When tetragonal Mg₂Au₉Zn (P4/mmm) is calculated with DFT-r2SCAN, the occupation n_5d per Au atom is 9.8, the gold 5d band centre (filled states only, Fermi level at zero) is -4.82 eV, the occupation n_3d per Zn atom is 10 and the zinc 3d band centre (filled states only, Fermi level at zero) is -7.87 eV.
When tetragonal Zr₃Ru₂Cu (P4/mmm) is calculated with DFT-r2SCAN, the occupation n_4d per Zr atom is 3.0, the zirconium 4d band centre (filled states only, Fermi level at zero) is -2.57 eV, the occupation n_4d per Ru atom is 7.4, the ruthenium 4d band centre (filled states only, Fermi level at zero) is -2.72 eV, the occupation n_3d per Cu atom is 9.6 and the copper 3d band centre (filled states only, Fermi level at zero) is -3.34 eV.